At the LC-ωPBE-D3(BJ)/SMD//B3LYP-D4 level, the reaction Si(OH)3-SiH2F + HF2⁻ (Si-Si cleavage, aqueous, Si cluster model) (3 added explicit waters, c(etchant) = 1 mol/L, along the associative path) (remark: this method missed its lab check) shows a complexation free energy at 25 °C (reactant complex minus separated reactants) of 14.7 kJ mol⁻¹, a ΔG‡(TS1) vs. separated reactants (Si–F formation, 25 °C) of 46.5 kJ mol⁻¹, a ΔG(INT1, adduct) at 25 °C relative to separated reactants of 26.0 kJ mol⁻¹, a G(TS2) − G(separated reactants) for the Si–Si bond-breaking step at 25 °C of 80.0 kJ mol⁻¹, a free energy of intermediate 2, with the bond cleaved and a new group on the centre, relative to the isolated reactants at 25 °C of 52.2 kJ mol⁻¹ and a free energy of the H-transfer transition state TS3 relative to the isolated reactants at 25 °C of 50.8 kJ mol⁻¹.
At the r2SCAN-D4/SMD//B3LYP-D4 level, Ta–O bond cleavage in TaO(OH)2-OTaO(OH)2 (a cluster model of Ta2O5) by aqueous NH2OH attacking through its O atom (pathway with the entering group first bound to the metal, at 1 M etchant with 3 more explicit waters) (remark: this method missed its lab check; includes the metal's uptake of water; the metal may hold too few waters; forms with a further bridge, which can be much lower, were left out) shows a complexation free energy at 25 °C (reactant complex minus separated reactants) of -78.6 kJ mol⁻¹, a Gibbs free energy of the first transition state (Ta-O bond formation and H transfer) relative to the separated reactants at 25 °C of -71.0 kJ mol⁻¹, a free energy of intermediate 1 (bond not yet cleaved, new ligand other than water bound to the metal) at 25 °C with respect to the separated reactants of -111.8 kJ mol⁻¹, a ΔG of TS2 vs. separated reactants (H transfer, 25 °C) of -89.1 kJ mol⁻¹, a Gibbs energy of the 2nd intermediate with respect to the infinitely separated reactants at 25 °C (bond retained, new group other than water coordinated to the metal) of -85.9 kJ mol⁻¹ and a free energy of the third transition state (Ta-O bond breaking) with respect to the isolated reactants at 25 °C of -50.6 kJ mol⁻¹.
At the r2SCAN-D4/SMD//B3LYP-D4 level, Si-Si bond oxidation by H2O2 in water (silicon cluster model SiF3-SiH2F) (extra explicit H2O: 3, etchant: 1 mol/L, reaction type: multistep oxidation) (remark: this method missed its lab check) shows a complexation free energy at 25 °C (reactant complex minus separated reactants) of 9.5 kJ mol⁻¹, a ΔG‡(TS1) vs. separated reactants (Si–O formation, 25 °C) of 16.7 kJ mol⁻¹, a G(INT1) − G(separated reactants) at 25 °C with the bond intact of 7.5 kJ mol⁻¹, a ΔG of TS2 vs. separated reactants (H transfer, 25 °C) of 4.9 kJ mol⁻¹, a ΔG_INT2 vs. infinitely separated reactants, intact bond, 25 °C of 6.0 kJ mol⁻¹ and a Gibbs energy of the third transition state relative to the separated reactants (2 Si-O bonds form, Si-Si breaks, O-O breaks and H transfer, 25 °C) of -3.6 kJ/mol.
According to LC-ωPBE-D3(BJ)/SMD//B3LYP-D4, the aqueous cleavage of the Ta-O bond of TaO(OH)2-OTaO(OH)2 (a cluster model of Ta2O5) by H3PO4 (4 further explicit waters, etchant at 1 mol/L, a path on which the metal first binds the new group) (remark: this method missed its lab check; includes the metal's uptake of water; the metal may hold too few waters; forms with a further bridge, which can be much lower, were left out) has a complexation free energy at 25 °C (reactant complex minus separated reactants) of -120.2 kJ mol⁻¹, a ΔG‡(TS1) vs. separated reactants (Ta–O formation, 25 °C) of -78.0 kJ mol⁻¹, a free energy of intermediate 1 (bond not yet cleaved, new ligand other than water bound to the metal) at 25 °C with respect to the separated reactants of -132.4 kJ mol⁻¹, a ΔG(separated reactants → transition state 2) for forming the Ta–O bond at 25 °C of -95.4 kJ mol⁻¹, a Gibbs energy of the 2nd intermediate with respect to the infinitely separated reactants at 25 °C (bond retained, new group other than water coordinated to the metal) of -121.0 kJ mol⁻¹ and a free energy of the H-transfer transition state TS3 relative to the isolated reactants at 25 °C of -91.4 kJ mol⁻¹.
At the PBE0-D3(BJ)/SMD//B3LYP-D4 level, the aqueous-phase oxidation of SiH2(SiH3)-SiH3 (a model cluster for silicon) by HO2⁻ at the Si-Si bond (non-concerted oxidation, 1 mol dm⁻³ etchant, no further explicit water molecules) (remark: this method missed its lab check; with so few waters the separated reactants lie too high, so the etchant seems too reactive) shows a complexation free energy at 25 °C (reactant complex minus separated reactants) of 23.4 kJ mol⁻¹, a G(INT1) − G(separated reactants) at 25 °C with the bond intact of -10.5 kJ mol⁻¹, a free energy of the second transition state with respect to the isolated reactants, Si–O bond making and Si–O bond breaking, 25 °C of 23.0 kJ mol⁻¹, a Gibbs free energy change from the separated reactants to the second intermediate, an adduct, at 25 °C of -8.0 kJ mol⁻¹, a Gibbs energy of the third transition state relative to the separated reactants (Si-O forms, Si-Si breaks and O-O breaks, 25 °C) of 10.4 kJ/mol and a ΔGPC relative to isolated reactants (T = 25 °C) of -491.3 kJ mol⁻¹.
According to ωB97M-V/SMD//B3LYP-D4, the aqueous cleavage of the Si-O bond of Si(OSi(OH)3)F2-OSi(OH)3 (a cluster model of SiO2) by H3PO4 (3 added explicit waters, c(etchant) = 1 mol/L, along the associative path) (remark: this method missed its lab check) has a complexation free energy at 25 °C (reactant complex minus separated reactants) of 9.8 kJ mol⁻¹ and a free energy of the adduct intermediate relative to the isolated reactants at 25 °C of 8.9 kJ mol⁻¹.
At the ωB97M-V/SMD//B3LYP-D4 level, the aqueous cleavage of the Si-O bond of SiF3-OSiH3 (a cluster model of SiO2) by H3PO4 (no further explicit waters, etchant at 1 mol/L, associative path) (remark: this method missed its lab check) shows a complexation free energy at 25 °C (reactant complex minus separated reactants) of 21.6 kJ mol⁻¹, a ΔG‡(TS1) vs. separated reactants (Si–O formation, 25 °C) of 26.3 kJ mol⁻¹, a ΔG(INT1, adduct) at 25 °C relative to separated reactants of 21.6 kJ mol⁻¹, a Gibbs free energy change from the separated reactants to the second intermediate, an adduct, at 25 °C of 46.1 kJ mol⁻¹, a free energy of the third transition state (Si-O bond breaking) with respect to the isolated reactants at 25 °C of 56.0 kJ mol⁻¹ and a ΔGPC relative to isolated reactants (T = 25 °C) of 41.4 kJ mol⁻¹.
According to PBE0-D3(BJ)/SMD//B3LYP-D4, the aqueous-phase oxidation of Si(OH)3-SiH(SiH3)2 (a model cluster for silicon) by HO2⁻ at the Si-Si bond (extra explicit H2O: 3, etchant: 1 mol/L, reaction type: multistep oxidation) (remark: this method missed its lab check) has a complexation free energy at 25 °C (reactant complex minus separated reactants) of -22.5 kJ mol⁻¹, a ΔG‡(TS1) vs. separated reactants (Si–O formation, 25 °C) of 21.0 kJ mol⁻¹, a free energy of the adduct intermediate relative to the isolated reactants at 25 °C of 1.9 kJ mol⁻¹, a free energy of the second transition state (Si–O bond forming, Si–Si and O–O bonds breaking, hydrogen transfer) with respect to the isolated reactants at 25 °C of 10.6 kJ mol⁻¹ and a ΔGPC relative to isolated reactants (T = 25 °C) of -519.3 kJ mol⁻¹.
At the LC-ωPBE-D3(BJ)/SMD//B3LYP-D4 level, the aqueous cleavage of the Si-O bond of Si(OH)3-OSi(OH)3 (a cluster model of SiO2) by H3PO4 (6 further explicit waters, etchant at 1 mol/L, associative path) (remark: this method missed its lab check) shows a complexation free energy at 25 °C (reactant complex minus separated reactants) of 3.3 kJ mol⁻¹, a ΔG‡(TS1) vs. separated reactants (Si–O formation, 25 °C) of 63.2 kJ mol⁻¹, a free energy of the adduct intermediate relative to the isolated reactants at 25 °C of 52.4 kJ mol⁻¹, a ΔG‡ of the second TS (Si–O scission with H transfer, 25 °C) measured from the separated reactants of 64.7 kJ mol⁻¹ and a ΔGPC relative to isolated reactants (T = 25 °C) of 18.2 kJ mol⁻¹.
At the PBE0-D3(BJ)/SMD//B3LYP-D4 level, the aqueous cleavage of the Si-P bond of SiH2(OH)-PH2 (a cluster model of phosphorus-doped silicon) by acid hydrolysis with H3O⁺ (adduct-free direct pathway, 1 M etchant, 3 added explicit waters) (remark: this method missed its lab check; probably too high, as the hydronium must stay beside the bond) shows a complexation free energy at 25 °C (reactant complex minus separated reactants) of 29.2 kJ mol⁻¹, a TS1 Gibbs energy minus the sum of the isolated reactant Gibbs energies (H transfer, T = 25 °C) of 65.4 kJ mol⁻¹, a ΔG of the pre-cleavage intermediate measured from the separated reactants at 25 °C of 58.7 kJ mol⁻¹ and a ΔGPC relative to isolated reactants (T = 25 °C) of -28.8 kJ mol⁻¹.
At the LC-ωPBE-D3(BJ)/SMD//B3LYP-D4 level, the aqueous cleavage of the Zn-O bond of Zn(OH)(H2O)2-OSn(OH)3 (a cluster model of an oxide of In, Ga, Zn or Sn, such as IGZO or ITO) by HCl (3 further explicit waters, etchant at 1 mol/L, its parts already together, a path on which the metal first binds the new group) (remark: this method missed its lab check; includes the metal's uptake of water; the metal may hold too few waters; forms with a further bridge, which can be much lower, were left out) shows a complexation free energy at 25 °C (reactant complex minus separated reactants) of -131.2 kJ mol⁻¹, a ΔG‡(TS1) vs. separated reactants (Zn–Cl formation, 25 °C) of -129.0 kJ mol⁻¹, a G(intermediate) − G(separated reactants) at 25 °C (bond intact, new non-aqua ligand on the metal) of -154.8 kJ mol⁻¹ and a G_rel(TS2) at 25 °C (Zn–O bond rupture, isolated reactants = 0) of -122.7 kJ mol⁻¹.
According to r2SCAN-D4/SMD//B3LYP-D4, the aqueous cleavage of the Ti-N bond of Ti(OOH)(OH)2-NHTi(OH)3 (a cluster model of titanium nitride in peroxide) by acid hydrolysis with H3O⁺ (with 3 extra water molecules treated explicitly, 1 mol L⁻¹ etchant, via hydrolysis) (remark: this method missed its lab check; includes the metal's uptake of water; the metal may hold too few waters; forms with a further bridge, which can be much lower, were left out) has a complexation free energy at 25 °C (reactant complex minus separated reactants) of -24.2 kJ mol⁻¹, a Gibbs free energy of activation for Ti–N bond cleavage at 25 °C relative to the separated reactants of -6.7 kJ mol⁻¹ and a ΔGPC relative to isolated reactants (T = 25 °C) of -108.3 kJ mol⁻¹.
According to PBE0-D3(BJ)/SMD//B3LYP-D4, the aqueous-phase Si–O bond cleavage of Si(NH2)3–OSiH3 (silicon oxynitride cluster) by F⁻ in the presence of NH4⁺ (3 additional explicit water molecules, 1 M preassociated etchant, associative pathway) (remark: this method missed its lab check) has a complexation free energy at 25 °C (reactant complex minus separated reactants) of 22.7 kJ mol⁻¹, a Gibbs free energy of the first transition state (Si-O bond formation and H transfer) relative to the separated reactants at 25 °C of 54.8 kJ mol⁻¹, a ΔG(INT1, adduct) at 25 °C relative to separated reactants of -3.6 kJ mol⁻¹, a ΔG of TS2 vs. separated reactants (H transfer, 25 °C) of 5.3 kJ mol⁻¹, a Gibbs free energy change from the separated reactants to the second intermediate, an adduct, at 25 °C of -22.6 kJ mol⁻¹ and a Gibbs energy ΔG of transition state 3 (silicon–fluorine bond formation) at 25 °C with respect to the reactants at infinite separation of 28.2 kJ mol⁻¹.
According to LC-ωPBE-D3(BJ)/SMD//B3LYP-D4, OH⁻-induced Si-O bond cleavage of the Si(CH2CH2CF3)(OH)2-OSiH3 cluster (low-k film or silane monolayer model) in aqueous solution (3 added explicit waters, c(etchant) = 1 mol/L, along the associative path) (remark: this method missed its lab check) has a complexation free energy at 25 °C (reactant complex minus separated reactants) of 0.0 kJ mol⁻¹, a ΔG‡(TS1) vs. separated reactants (Si–O formation, 25 °C) of 53.7 kJ mol⁻¹, a free energy of the adduct intermediate relative to the isolated reactants at 25 °C of 27.0 kJ mol⁻¹, a G_rel(TS2) at 25 °C (Si–O bond rupture, isolated reactants = 0) of 46.8 kJ mol⁻¹ and a ΔGPC relative to isolated reactants (T = 25 °C) of -4.1 kJ mol⁻¹.
According to LC-ωPBE-D3(BJ)/SMD//B3LYP-D4, Si–Ge bond cleavage in Si(OH)3-Ge(SiH3)3 (a cluster model of SiGe) by F⁻ in aqueous solution (3 added explicit waters, c(etchant) = 1 mol/L, along the associative path) (remark: this method missed its lab check) has a complexation free energy at 25 °C (reactant complex minus separated reactants) of 19.6 kJ mol⁻¹, a ΔG‡(TS1) vs. separated reactants (Si–F formation, 25 °C) of 45.7 kJ mol⁻¹, a ΔG(INT1, adduct) at 25 °C relative to separated reactants of 27.4 kJ mol⁻¹, a G_rel(TS2) at 25 °C (Si–Ge bond rupture, isolated reactants = 0) of 44.4 kJ mol⁻¹, a free energy of intermediate 2, with the bond cleaved and a new group on the centre, relative to the isolated reactants at 25 °C of 3.8 kJ mol⁻¹ and a free energy of the H-transfer transition state TS3 relative to the isolated reactants at 25 °C of 25.1 kJ mol⁻¹.
At the ωB97M-V/C-PCM//B3LYP-D4 level, the Si(OH)F2-CH3 + H2O reaction (aqueous, NH3-assisted, Si-C cleavage, low-k OSG cluster model) (3 added explicit waters, c(etchant) = 1 mol/L, along the associative path) (remark: this method missed its lab check) shows a complexation free energy at 25 °C (reactant complex minus separated reactants) of 12.9 kJ mol⁻¹, a Gibbs free energy of the first transition state (Si-O bond formation and H transfer) relative to the separated reactants at 25 °C of 48.8 kJ mol⁻¹, a free energy of the adduct intermediate relative to the isolated reactants at 25 °C of 8.6 kJ mol⁻¹, a G(TS2) − ΣG(isolated reactants) for Si–C bond breaking with H transfer at 25 °C of 154.4 kJ mol⁻¹ and a ΔGPC relative to isolated reactants (T = 25 °C) of -75.9 kJ mol⁻¹.